Crystal	Symmetry	Case	Method	Remark	Result
Sr₂PtBi	#225	-	r²SCAN+rVV10	-	mass density 8.33 g/cm^3; E_coh 3.89 eV/atom; density of states at the Fermi level 0.781 per eV per atom
Mg₃In₄Se₉ (203̄)	#5	-	r²SCAN+rVV10	-	surface formation energy 0.65 J m⁻²
KInB₂N₂	#157	-	r²SCAN	the magnetic order is undecided	magnetic moment per atom 0.06 μB per atom
NiPt₃	#123	-	r²SCAN	-	mass density 18.78 g/cm^3; E_hull (compound itself excluded from the hull) 3 meV/atom; E_coh 5.52 eV/atom; density of states at the Fermi level 0.70 per eV per atom
magnesium orthovanadate	#14	-	r²SCAN+U	-	magnetic moment per atom 0.00 μB per atom
CeNb2C3	P-3m1	-	r²SCAN	-	bulk elastic modulus 235 GPa
Ba₂Sc₈Co₃Ir₅	#139	-	r²SCAN	-	largest atom-resolved magnetic moment 1.41 μB; saturation magnetisation μ_0M_s 0.00 T; abs((N_↑ − N_↓)/(N_↑ + N_↓)) at EF 0.00 %; energetic preference for ferromagnetism over the lowest-lying alternative ordering -18 meV per magnetic atom
Sr2Al2S5	P41212	(102) surface	r²SCAN	-	surface formation energy 0.62 J m⁻²
W₃Ir₂Pt₃	#38	-	r²SCAN	-	bulk elastic modulus 334 GPa
MnTa₃O₆	#12	-	r²SCAN	-	mass density 9.87 g/cm^3; E_hull (compound itself excluded from the hull) 33 meV/atom; E_coh 7.00 eV/atom; density of states at the Fermi level 0.25 per eV per atom
Ti3W2C4N	P63mc	-	r²SCAN	-	bulk elastic modulus 323 GPa
Ta₇Se₂S	#8	-	r²SCAN	-	average volume per atom 19.1 A^3/atom
SrPdO3	Pnma	-	HSE	-	calculated min. direct gap 1.29 eV
Zr₄Mn₃Fe₃Ni₂	#38	-	r²SCAN	-	average volume per atom 15.3 A^3/atom
CuTiRuO₆	#65	-	r²SCANh	-	enthalpy of formation -1.62 eV/atom
LiAl₇As₆Se₂	#26	Ge on the As site (Ge_As)	the study of a defect (r²SCAN+rVV10, against HSE06's band edges)	-	defect formation energy for a midgap Fermi level, minimized over the allowed atomic chemical potentials 0.30 eV